DFT results

With r2SCAN+rVV10, we obtain for perovskite NaTaO3 ((111) film at +2% biaxial strain, space group P21/c) (remark: not checked against measurements) a mean bond length of Na of 2.576 Å, a shortest bond of Na of 2.400 Å, an effective coordination number of Na of 8.3, a largest displacement of Na from its ideal site of 0.15 Å, a mean bond length of Ta of 1.988 Å and a shortest bond of Ta of 1.984 Å.